r2SCAN meta-GGA run on LuCuSe2 (R-3m) finished: E_f = -1.25 eV per atom
r2SCAN+rVV10 run on MgY2HfO6 (R3) finished: E_f = -3.69 eV per atom